DFT results

PBE gives the point defect Ag_Si in HfSiO4 (No. 216) (1 in 4) (remark: doubtful) a change in volume per atom of -2.895 %.
r²SCAN predicts that the point defect As_S in Li3NbS4 (lithium niobium sulfide) (No. 215) (12.5% As) (remark: doubtful) has a change in volume per atom of 1.083 %.
r2SCAN+rVV10 predicts that the point defect Cl_Se (next to 3 Sc) in ScGe2SbSe5 (No. 156) (20% Cl) (remark: doubtful: two programs disagree under rev-vdW-DF2) has a change in volume per atom of 7.763 %.
PBE predicts that Ba substituting for K in KBr (R-3m) (under -2.4% of biaxial strain in the (111) plane, 25% Ba) (remark: doubtful) has a change in volume per atom of 4.190 %.
PBEsol gives In substituting for Au in AuBe (P213) (25% In) (remark: doubtful) a change in volume per atom of 5.306 %.
PBEsol gives the point defect Bi_Si in alpha-cristobalite SiO2 (1 in 8) (remark: doubtful) a change in volume per atom of 7.789 %.
PBEsol predicts that the point defect F_O (next to 1 Si and 2 Ti) in TiSiO4 (No. 65) (25% F) (remark: doubtful) has a change in volume per atom of 5.219 %.
PBE predicts that the point defect Cu_Zr in ordered Hf0.5Zr0.5O2 (No. 115) (1 in 4) (remark: doubtful) has a change in volume per atom of -1.887 %.